Simulation summary

Au3CuSn4 (C2/m), (100) surface, 5.4 Å film
functional: DFT (PBEsol)
density of states N(E) averaged over approximately EF ± 0.2 eV: 0.479 states/eV per atom

L21 MnRh2Ge, (1 1 0) slab, 4.3 Å film
functional: PW91
density of states N(E) averaged over approximately EF ± 0.2 eV: 0.608 states/eV per atom
spin polarization around the Fermi energy: 18.18 %
maximum local spin moment: 4.129 Bohr magnetons

Ta2GaAl (Pmmm), (1 1 0) slab, 7.0 Å film
functional: DFT (PBEsol)
density of states N(E) averaged over approximately EF ± 0.2 eV: 0.572 states/eV per atom

wilkmanite (Ni3Se4) (C2/m), (001) surface, 5.3 Å film
functional: BLYP
density of states N(E) averaged over approximately EF ± 0.2 eV: 0.819 states/eV per atom

NiAs-type vanadium monophosphide (P6_3/mmc), (10-10) slab, 10.9 Å film
functional: DFT-LDA
density of states N(E) averaged over approximately EF ± 0.2 eV: 0.938 states/eV per atom
maximum local spin moment: 0.000 Bohr magnetons

CrB-type CaSi (Cmcm)
functional: DFT (PBE)
density of states N(E) averaged over approximately EF ± 0.2 eV: 0.457 states/eV per atom
avg. Fermi velocity vF: 3.813 10⁵ m/s

NiPdSi2 (Pmn2_1), (1 0 0) slab, 10.2 Å film
functional: DFT (PBEsol)
density of states N(E) averaged over approximately EF ± 0.2 eV: 0.366 states/eV per atom

LaCu2Ge2 (I4/mmm)
functional: r2SCAN+D3(BJ)
density of states N(E) averaged over approximately EF ± 0.2 eV: 0.267 states/eV per atom